r2SCAN+rVV10 run on MgSO [R3m], -0.8% biaxial strain in the (0001) plane finished: calculated energy gap = 0.00 eV
GGA-PBEsol run on M'-yttrium orthotantalate, -1% uniaxial deformation along [010] (remark: doubtful: the k-points may have missed a band edge, or a crossing of bands) finished: electron band mass = 1.73 m_0